Compound, Space group, Case, Method, Remark, Result
monolayer of SnS-type SiGeTe2 whose upper sublayer holds Si and Te and whose lower sublayer holds Ge and Te, -, optimized from a polar starting geometry, HSE06 on r2SCAN+rVV10 geometries, not checked against measurements; another form is lower than the polar one, "E_VBM − E_vac,above at k = 0.75·ΓX -4.196 eV; E_CBM at wave vector 0.85 × ΓY w.r.t. the vacuum above the top surface -3.300 eV"
4H-SiC, P63mc, "Sc on Si's site, 4H polytype, charge 0, spin 1/2, on the quasi-cubic site of Si, about Cs symmetry, nucleus: Sc with 4 C at 2.10 to 2.16 Å, part of the defect, 2.16 Å from the atom with the most spin", PBEsol on HSE06 geometries, -, integrated spin magnetization in the atom's Voronoi volume 0.098 electrons
V_O–H pair near the amorphous Al2O3/β-Ga2O3(-201) heterointerface, -, 6.0 Å from interface 1 on the β-Ga2O3 side, DFT-r2SCAN, one site in one model; not checked against measurements, "binding energy E_b referenced to an isolated H atom, positive for a bound state, with the defect charge unchanged at +1 3.56 eV; binding energy (positive if bound) relative to a free H atom (Fermi level at the CBM of β-Ga2O3) 2.51 eV"
MgO, Fm-3m, "Sc on Mg's site next to interstitial H, charge +1, spin 1/2, about C3v symmetry, nucleus: Mg with 6 O at 2.08 to 2.11 Å, 3.38 Å from the atom with the most spin, mean of 3 alike", DFT-HSE06, this charge is never the stable one, e²qQ/h for ²⁵Mg -0.99 MHz; η 0.12; integrated spin magnetization in the atom's Voronoi volume 0.003 electrons
gas-phase oxidative-addition pathway from RhH(PF3)3 + HCl to RhH2Cl(PF3)3, -, -, transition-state theory with Eckart tunneling on ωB97M-V//ωB97X-D3(BJ), this method missed its lab check on rates; may be far slower at low pressure, base-10 logarithm of the high-pressure-limit probability of reaction per collision at 100 °C -7.2; base-10 logarithm of the high-pressure-limit probability of reaction per collision at 200 °C -6.6; base-10 logarithm of the high-pressure-limit probability of reaction per collision at 300 °C -6.2; base-10 logarithm of the high-pressure-limit probability of reaction per collision at 400 °C -5.9
ZrHfO4, #7, "complex formed by interstitial hydrogen and yttrium replacing hafnium, polar orthorhombic phase, Hf and Zr in alternate (001) planes, charge -1, spin 1/2, about C1 symmetry, nucleus: O with 1 Hf at 2.10 Å, 2 Zr at 2.13 to 2.20 Å and 1 Y at 2.38 Å, 2.2 Å from the atom with the most spin", r2SCAN on HSE06 geometries, this charge is never the stable one; in a test radical the isotropic part was over 25% off the all-electron value, isotropic ¹⁷O hyperfine constant A_iso -13.3 MHz; anisotropic ¹⁷O hyperfine coupling constant b (A∥ = a + 2b) -5.63 MHz
decomposition of surface-bound MoO2Br2 to surface-bound MoO2Br and Br on Mo(110) with 23.2 coadsorbed B atoms per nm², -, surface cell area 1.12 nm², harmonic transition-state theory on rev-vdW-DF2, "this method missed its lab check on clean surfaces' barriers; a ligand has nearly left the adsorbed molecule; the saddle has no imaginary mode on a rigid slab; may be too fast, as any rise to the separated fragments isn't counted", log10 k_fwd (s⁻¹) at 200 °C 11.9; log10 k_fwd (s⁻¹) at 300 °C 12.0; log10 k_fwd (s⁻¹) at 400 °C 12.0
non-crystalline Ga-Zn oxide of metal composition Ga:Zn = 1:5, -, "O atom (bonded to 1 Ga and 3 Zn at 1.90 to 2.36 Å), quenched sample no. 4, free of defects", r2SCAN with semicore states, such values missed their lab check; a learned potential made the glass, ¹⁷O NMR quadrupolar coupling parameter C_Q -2.74 MHz